Formula; System; Method; Nuclear quadrupole coupling constant (NQCC) of gallium-69 [MHz]; Spin-up minus spin-down electron count in the atom's Voronoi cell [electrons]
wurtzite gallium nitride; Zn-on-Ga substitution complexed with a Zn-on-Ga substitution (Zn_Ga–Zn_Ga), charge -1, spin 1/2, about Cs symmetry, nucleus: Ga with 4 N at 1.93 to 1.95 Å, 1.93 Å from the atom with the most spin; PBEsol on HSE06 geometries; -6.21; 0.000